crystal; system; theory; remark; E_ads (negative for stable adsorption) [eV]
SiMe3Cl adsorbed on amorphous SiO2 with 4.1 Si-CH3 per nm²; molecular adsorption, coverage 0.69 nm⁻²; rev-vdW-DF2//r2SCAN+rVV10; "not checked against measurements; one small patch, and a learned potential made the glass"; -0.42